First-principles data

## amorphous InGaZnO4 of low density (4.75 g/cm³), O atom (bonded to 1 Ga and 3 Zn; to 1 In and 2 Zn without the defect; 3.80 Å from the defect) at interstitial H (charge -1; as a hydroxyl; nearest metals Zn at 2.4 Å, In at 2.7 Å, Ga at 3.0 Å, Zn at 3.4 Å and Zn at 4.0 Å)
DFT-r2SCAN results
remark: such values missed their lab check; a learned potential made the glass; metals trap two of the electrons, and in HSE06 such forms are almost never as stable as charge +1; includes a lasting rearrangement of the glass
¹⁷O QCC (C_Q): 3.82 MHz
EFG asymmetry parameter η: 0.80